First-principles data

formula, system, theory, niobium Bader net charge at a total defect charge of +3 [e], niobium Bader net charge at a total defect charge of 0 [e], niobium Bader net charge at a total defect charge of -1 [e]
ferroelectric LiTaO3, niobium on the tantalum site (Nb(Ta)), r2SCAN, 2.82, 2.90, 2.67